Computed values

r2SCAN+rVV10 run on bare, unpassivated (0001) surface of the α polymorph of Al2O3, surface Al atom (bonded to 3 O, and to I of the adsorbate; 0.2 Å above the adsorbate-free surface's top heavy atom) beside intact adsorbed HI, coverage 0.73 per nm² (remark: at best metastable, as a reacted form is lower) finished: bond length d(Al-O) = 1.70 Å, length of the Al-I bond to the adsorbed species = 2.81 Å